Simulation summary

substrate-free Hf0.5Zr0.5O2 film 5 cation layers thick, cut parallel to the (111) plane of the monoclinic P21/c crystal, Hf and Zr in alternate planes, at -3% biaxial strain, bare; r²SCAN+rVV10 (remark: not checked against measurements); average bond length of 2-fold coordinated O at the surface with the higher vacuum level 2.00 Å; ⟨q_Bader⟩ of O bound to 2 cations at the higher-E_vac surface -1.26 e; average bond length of 3-fold coordinated O at the surface with the higher vacuum level 2.14 Å; ⟨q_Bader⟩ of O bound to 3 cations at the higher-E_vac surface -1.33 e; average bond length of 4-fold coordinated O at the surface with the higher vacuum level 2.19 Å; ⟨q_Bader⟩ of O bound to 4 cations at the higher-E_vac surface -1.34 e
Au atom dissolved interstitially in amorphous As2Se3, charge 0, mean over cells' lowest sites; HSE06 on r²SCAN geometries (remark: not checked against measurements; a learned potential made the glass; the guest binds to a flaw of the glass in some cells; charge or spin leaves the guest in some cells); solution energy referenced to the isolated Au atom -2.34 eV
gas-phase dissociative electron attachment e⁻ + Et2S2 → CH3CH2SSCH2 + CH3⁻, parent molecule: diethyl disulfide; PBE0-D3(BJ)//ωB97X-D3(BJ) (remark: not checked against measurements); minimum energy thermochemically required for the reaction at 0 K 3.55 eV
Ni2Ta9S6 (No. 189), r2SCAN structure; LAK; ballistic-limit conductance per cross-sectional area, current crossing the (0001) plane 0.228 ×10¹⁵ S/m²; ballistic-limit conductance per cross-sectional area, current crossing the (10-10) plane 0.0675 ×10¹⁵ S/m²; ballistic-limit conductance per cross-sectional area, current crossing the (11-20) plane 0.0683 ×10¹⁵ S/m²; ballistic-limit conductance per cross-sectional area, current crossing the (10-11) plane 0.217 ×10¹⁵ S/m²